Computed values

At the r2SCAN+rVV10 level, CH4 on an amorphous Ta2O5 film surface with [OH] = 4.7 nm⁻² (associative (non-dissociative) adsorption at 0.79 nm⁻²) (remark: not checked against measurements; one small patch, and a learned potential made the glass; the surface is metastable, as it has a lower form) shows an adsorption energy, defined as E(adsorbate/surface) − E(surface) − E(free adsorbate) of -0.26 eV.
According to r2SCAN+rVV10//rev-vdW-DF2, Ni(PF3)4 on the Al/Ni-terminated (110) surface of NiAl at an initial CH3 coverage of 2.4 nm⁻² (supercell area of 1.64 nm²) (remark: the same calculation in rev-vdW-DF2 missed its lab check on clean surfaces) has an energy of adsorption (negative = exothermic) of -0.64 eV and a change in adsorbate binding energy from the clean surface (positive = weakened, negative = strengthened) of -0.13 eV.
At the optB88-vdW//rev-vdW-DF2 level, CH3CH2OH on Ru(0001) with 11.8 preadsorbed F atoms per nm² (supercell area of 1.02 nm²) (remark: the same calculation in rev-vdW-DF2 missed its lab check on clean surfaces) shows an energy of adsorption (negative = exothermic) of -1.64 eV and a change in adsorbate binding energy from the clean surface (positive = weakened, negative = strengthened) of -0.77 eV.
According to optB88-vdW//rev-vdW-DF2, RhF6 on Rh(111) with 23.8 preadsorbed B atoms per nm² (supercell area of 1.01 nm²) (remark: the same calculation in rev-vdW-DF2 missed its lab check on clean surfaces; the surface itself rearranges; the layer rearranges into a lower form than its reference; an adsorbed state may be short-lived; the layer has a lower arrangement that the search missed) has an energy of adsorption (negative = exothermic) of -7.50 eV.
At the rev-vdW-DF2//r2SCAN+rVV10 level, O3 precursor or reactant on an unpassivated monoclinic ZrO2(001) surface (associative (non-dissociative) adsorption at 0.93 nm⁻²) (remark: the surface is metastable, as it has a lower form; at best metastable, as a reacted form is lower in r2SCAN+rVV10; a bond of the surface opens) shows an adsorption energy, defined as E(adsorbate/surface) − E(surface) − E(free adsorbate) of -1.39 eV.
According to r2SCAN+rVV10//rev-vdW-DF2, NO on Ir(111) with 7.8 preadsorbed Cl atoms per nm² (supercell area of 1.03 nm²) (remark: the same calculation in rev-vdW-DF2 missed its lab check on clean surfaces; the layer rearranges into a higher form than its reference, and a lower one may exist; the search may have missed a lower arrangement of the layer) has an energy of adsorption (negative = exothermic) of -2.00 eV and a change in adsorbate binding energy from the clean surface (positive = weakened, negative = strengthened) of 0.26 eV.
According to RPBE//rev-vdW-DF2, HI adsorbed on Mo(321) precovered with 5.4 I per nm² (1.11 nm² cell) (remark: the same calculation in rev-vdW-DF2 missed its lab check on clean surfaces) has an energy of adsorption (negative = exothermic) of 0.16 eV.
According to optB88-vdW//rev-vdW-DF2, the SiH3Cl adsorbate on a tetragonal WSi2(112) slab with Si termination and a pre-existing Si adlayer of 14.5 atoms/nm² (supercell area of 1.24 nm²) (remark: the same calculation in rev-vdW-DF2 missed its lab check on clean surfaces; the surface itself rearranges; the layer rearranges into a lower form than its reference; an adsorbed state may be short-lived; the search may have missed a lower arrangement of the layer) has an energy of adsorption (negative = exothermic) of -0.64 eV and a change in adsorbate binding energy from the clean surface (positive = weakened, negative = strengthened) of -0.25 eV.
At the RPBE-D3//r2SCAN+rVV10 level, acetic acid adsorbed on AlN(10-10), with one F on each top Al and one H on each top N (associative (non-dissociative) adsorption at 1.08 nm⁻²) (remark: not checked against measurements) shows an adsorption energy, defined as E(adsorbate/surface) − E(surface) − E(free adsorbate) of -0.71 eV.
At the rev-vdW-DF2//r2SCAN+rVV10 level, Ta(NMe2)5 adsorbed on bare hexagonal La2O3(0001) (associative (non-dissociative) adsorption at 0.83 nm⁻²) (remark: not checked against measurements) shows an adsorption energy, defined as E(adsorbate/surface) − E(surface) − E(free adsorbate) of -0.85 eV.
According to r2SCAN+rVV10//rev-vdW-DF2, a SiCl4 adsorbate on Si-terminated CoSi2(111) bearing 5.4 Co atoms nm⁻² (supercell area of 1.12 nm²) (remark: the same calculation in rev-vdW-DF2 missed its lab check on clean surfaces; may include the slab's own magnetism) has an energy of adsorption (negative = exothermic) of -0.97 eV.
According to optB88-vdW//rev-vdW-DF2, Ru(Me-amd)2(CO)2 adsorbed on Al-terminated RuAl(100) precovered with 14.9 Al per nm² (1.61 nm² cell, Me-amd: N,N'-dimethylacetamidinate) (remark: the same calculation in rev-vdW-DF2 missed its lab check on clean surfaces; the surface itself rearranges; the layer is metastable) has an energy of adsorption (negative = exothermic) of -2.53 eV.
At the ωB97M-V//r2SCAN+rVV10 level, SiMe3(NHSiMe3) adsorbed on bare wurtzite ZnO(10-10) (associative (non-dissociative) adsorption at 0.54 nm⁻²) (remark: not checked against measurements; at best metastable, as a reacted form is lower in r2SCAN+rVV10) shows an adsorption energy, defined as E(adsorbate/surface) − E(surface) − E(free adsorbate) of -1.72 eV.
At the rev-vdW-DF2//r2SCAN+rVV10 level, SiMe3(NMe2) adsorbed on Si(111), with one OH on each top Si atom (associative (non-dissociative) adsorption at 0.87 nm⁻²) (remark: not checked against measurements; an idealized termination) shows an adsorption energy, defined as E(adsorbate/surface) − E(surface) − E(free adsorbate) of -0.73 eV.
According to rev-vdW-DF2, AlH(CH3)2 on the Al/Ir-terminated (110) surface of IrAl at an initial CH3 coverage of 7.8 nm⁻² (supercell area of 1.02 nm²) (remark: this method missed its lab check on clean surfaces; an adsorbed state may be short-lived) has an energy of adsorption (negative = exothermic) of -0.53 eV.
According to r2SCAN+rVV10//rev-vdW-DF2, Cu(P(CH3)3)(acac) adsorbed on Al-terminated θ-CuAl2(001) precovered with 5.5 CH3 per nm² (1.83 nm² cell, acac: acetylacetonate) (remark: the same calculation in rev-vdW-DF2 missed its lab check on clean surfaces; the surface itself rearranges; the layer rearranges into a higher form than its reference, and a lower one may exist; it may split as it lands) has an energy of adsorption (negative = exothermic) of -3.32 eV.
According to RPBE-D3//r2SCAN+rVV10, CH4 adsorbed on fluorinated anatase TiO2(001), with 4.7 terminal F per nm² (coverage 0.78 per nm², intact) (remark: not checked against measurements; the real surface's reconstruction is left out) has an adsorption energy, defined as E(adsorbate/surface) − E(surface) − E(free adsorbate) of -0.21 eV.
At the optB88-vdW//rev-vdW-DF2 level, NiI2 adsorbed on Al-terminated Ni2Al3(10-11) (remark: the same calculation in rev-vdW-DF2 missed its lab check) shows an energy of adsorption (negative = exothermic) of -5.61 eV and a formation energy (reference species: Ni(s), HI(g), H2(g)) of -4.88 eV.
According to rev-vdW-DF2, Ni(CH2CHCH2)2 adsorbed on Ni-terminated δ-Ni2Si(100) (axes b < a < c) precovered with 22.9 Ni per nm² (supercell area of 1.05 nm²) (remark: this method missed its lab check on clean surfaces; close to its periodic image, so may depend on the cell's size; an adsorbed state may be short-lived) has an energy of adsorption (negative = exothermic) of -3.64 eV and a change in adsorbate binding energy from the clean surface (positive = weakened, negative = strengthened) of -0.59 eV.
According to ωB97M-V//r2SCAN+rVV10, AlEt3 adsorbed on amorphous HfO2 with 6.7 F per nm² (associative (non-dissociative) adsorption at 0.84 nm⁻²) (remark: not checked against measurements; one small patch, and a learned potential made the glass; counts from the monomer, though the vapour can be largely dimers; the surface is metastable, as it has a lower form) has an adsorption energy, defined as E(adsorbate/surface) − E(surface) − E(free adsorbate) of -2.02 eV.
According to RPBE-D3//r2SCAN+rVV10, SiMe3Cl adsorbed on hydroxylated α-Al2O3(1-102), with 4.1 terminal OH and 4.1 bridging OH per nm² (associative (non-dissociative) adsorption at 0.82 nm⁻²) (remark: not checked against measurements; at best metastable, as a reacted form is lower in r2SCAN+rVV10) has an adsorption energy, defined as E(adsorbate/surface) − E(surface) − E(free adsorbate) of -0.44 eV.
At the rev-vdW-DF2//r2SCAN+rVV10 level, Hf(NMe2)4 adsorbed on bare β-Si3N4(10-10) (associative (non-dissociative) adsorption at 0.76 nm⁻²) (remark: not checked against measurements; at best metastable, as a reacted form is lower in r2SCAN+rVV10; a bond of the surface opens) shows an adsorption energy, defined as E(adsorbate/surface) − E(surface) − E(free adsorbate) of -4.58 eV.
According to RPBE//rev-vdW-DF2, ScCp2Cl adsorbed on Al/Sc-terminated Al3Sc(111) precovered with 6.9 Cl per nm² (supercell area of 2.03 nm²) (remark: the same calculation in rev-vdW-DF2 missed its lab check on clean surfaces; an adsorbed state may be short-lived) has an energy of adsorption (negative = exothermic) of 0.07 eV and a change in adsorbate binding energy from the clean surface (positive = weakened, negative = strengthened) of 0.23 eV.
According to r2SCAN+rVV10, AlEt3 adsorbed on fluorinated β-Ga2O3(010), with 2.9 terminal F and 8.7 bridging F per nm² (associative (non-dissociative) adsorption at 0.73 nm⁻²) (remark: not checked against measurements; partly dissociated, with a bond stretched by over 18%; counts from the monomer, though the vapour can be largely dimers; the surface is metastable, as it has a lower form; at best metastable, as a reacted form is lower in r2SCAN+rVV10; a bond of the surface opens) has an adsorption energy, defined as E(adsorbate/surface) − E(surface) − E(free adsorbate) of -3.00 eV.